Simulation summary

gaseous SnMe2F2⁺, doublet, cation of: difluorodimethyltin by ωB97X-D3(BJ) → F-Sn-F angle 106 degrees